DFT results

## underdense amorphous InGaZnO4 of density 5.24 g/cm³, O atom (bonded to 3 In at 2.13 to 2.16 Å), defect-free quenched configuration #2
HSE06 on r2SCAN geometries results
remark: such values missed their lab check; a learned potential made the glass
oxygen-17 quadrupolar coupling C_Q: 2.06 MHz

## amorphous HfSiO4, reaction Si-O + H2 → Si-H + H-O of one molecule with one Si-O bond, at one 1.6 Å bond picked for a low product, with the attacked Si bonded to 4 O, and the leaving O to 2 Si at an angle of 130° to the bond
transition-state theory on r2SCAN+rVV10 results
remark: not checked against measurements; a learned potential made the glass; may be several orders of magnitude too high; the search is unsure in glasses with a metal; the attacked bond doesn't fully break; no tunnelling or back reaction
common logarithm of the rate constant in s⁻¹ at T = 25 °C, given a molecule neighboring the bond: -15.5
decadic logarithm of the rate in s⁻¹, normalised per bond, with the dissolved molecules in equilibrium with 1 bar of gas at 25 °C: -21.5

## electron-attachment-induced dissociation of gaseous BF into B⁻ and a neutral fluorine atom
CCSD(T)//ωB97X-D3(BJ) results
remark: not checked against measurements
thermochemical threshold E_th(0 K): 7.50 eV

## AlN(10-10), with one NH2 on each top Al and one H on each top N, surface N atom (bonded to 2 H and Al, and to Al of the adsorbate; donating 2 H bonds to N; level with the adsorbate-free surface's top heavy atom) beside the adsorbed product of the step N-AlMe2* + NH3 → N-AlMe(NH2)* + CH4 (earlier: AlMe3 monomer binds at N-H and loses Me as CH4), coverage 1.08 per nm²
r2SCAN+rVV10 results
remark: the product may have lower forms
nitrogen–hydrogen bond length: 1.02 Å
nitrogen–aluminum bond length: 1.88 Å
surface–adsorbate N–Al bond length: 1.94 Å
shortest H···N distance as hydrogen-bond donor: 2.16 Å

## amorphous HfO2 surface bearing 6.7 OH groups per nm², H2O adsorbed on a full inhibitor layer of butylamine (bound by BuNH2 + OH* → C4H10N* + H2O; 4.2 per nm²), slab cell with a surface area of 1.19 nm²
r2SCAN+rVV10 results
remark: one patch of a glass that a learned potential made
difference in cell dipole moment, after minus before adsorption (positive if its positive end points outward): -0.06 e Å
zero-point vibrational energy correction to E_ads: 0.09 eV
ΔS_ads^harm at 250 °C, 1 bar: -162 J/(mol K)

## electron-impact cracking of HfOBr2 gas to HfOBr⁺ + Br + 2e⁻
PBE0-D3(BJ)//ωB97X-D3(BJ) results
remark: not checked against measurements
thermochemical threshold E_th(0 K): 11.89 eV

## cyclo[CCHCHCHCHCH]* → cyclo[CCCHCHCHCH]* + H* on Mo(321)
r2SCAN+rVV10//rev-vdW-DF2 results
remark: the same calculation in rev-vdW-DF2 missed its lab check
forward barrier E_a,fwd, referenced to the adsorbed reactant: 0.54 eV

## surface-bound Ta[N(CH3)2]5 on TaSi2(10-12) with silicon termination
detailed balance with unit sticking on rev-vdW-DF2 results
remark: this method missed its lab check on binding energies
log₁₀ of the desorption rate coefficient in s⁻¹ at 200 °C: 8.6
log₁₀ of the desorption rate coefficient in s⁻¹ at 300 °C: 10.3
log₁₀ of the desorption rate coefficient in s⁻¹ at 400 °C: 11.4

## dissociation of adsorbed O2 into 2 adsorbed O atoms on Rh(111)
rev-vdW-DF2 results
remark: not checked against measurements
ΔE_r (each adsorbed species calculated separately): -2.72 eV

## CH3-capped (101) facet of SiO2 in the α-cristobalite phase with 4.9 Si–CH3 bonds per nm², F atom (in F5W; bonded to W; one of 5 alike) of reacted WF6 (split into CH3F5W (with CH3 from the slab, with no bond to the surface) and F (on Si)), coverage 0.61 × 10¹⁴ cm⁻²
r2SCAN ΔSCF on r2SCAN+rVV10 geometries results
remark: its lab check passed, but had no case like this; other products may be lower
F 1s BE (vs. E_vac of the adsorbate-free surface, one-point calibration to experiment): 691.30 eV

## wurtzite Ga0.75Sc0.25N with Y on 12.5% of the cation sites, stress-free, one quasi-random Ga30Sc12Y6N48 cell, lowest unconstrained path found for polarization reversal in 48 formula units
r2SCAN+rVV10 results
remark: not checked against measurements
energy barrier to polarisation reversal, ΔE_b: 69.7 meV per formula unit

## InBr3 adsorbed on hydroxylated α-Al2O3(0001), with 15.3 bridging OH per nm², coverage 0.73 per nm², intact
r2SCAN+rVV10 results
energy cost of deforming the surface to its adsorbed geometry: 1.07 eV
energy cost of distorting the adsorbate from its free geometry to its adsorbed geometry: 1.23 eV
adsorbate-surface interaction energy E_int at the adsorbed geometry: -4.75 eV
nonlocal dispersion component of E_ads: -0.52 eV
adsorption ΔZPE: 0.02 eV
highest adsorbate harmonic frequency: 218 cm^-1

## 4H-CSi (No. 186), S substitutional on Si, at the k site of Si, total magnetic moment 0 μ_B for q = +2 and 1 μ_B for q = +1
r2SCAN results
remark: the same atoms are lower as another defect; from an extrapolated curve; such values missed their lab check
E(q = +1, R_eq of q = +2) − E(q = +1, R_eq of q = +1): 0.99 eV
Huang–Rhys factor in charge state +1, starting from the geometry of charge state +2: 20

## BN (No. 216), sheared along [1-10] on (111), cell otherwise free to relax
r2SCAN results
E_strain at shear strain γ = 21%: 271.5 meV per atom
E_strain at shear strain γ = 24.5%: 359.5 meV per atom
E_strain at shear strain γ = 28%: 454.9 meV per atom
E_strain at shear strain γ = 28.9%: 481.1 meV per atom
E_strain at shear strain γ = 29.3%: 494.3 meV per atom

## Co (P63/mmc), free-standing 0.79 nm thick (0001) film, 4 atomic layers
r2SCAN on rescaled PBEsol geometries results
remark: a lower magnetic state may have been missed
maximum magnetic moment per atomic site: 1.89 μB
algebraically smallest magnetic moment on any atom (largest moment defined as positive): 1.82 μB
net total of the atom-resolved magnetic moments (4-atom cell): 7.42 μB

## diamond cubic Si (Fd-3m), interstitial Ti
r2SCAN with HSE06 band edges results
remark: a lower state may be missing; less sure for a partly filled d or f shell
(+/0) charge transition level above the VBM: 0.91 eV
(+/0) charge transition level below the CBM: 0.23 eV
measured: Si (Fd-3m): defect level above the valence band 0.89 eV (for Ti, donor (0/+), interstitial), defect level below the conduction band 0.28 eV (for Ti, single donor, interstitial)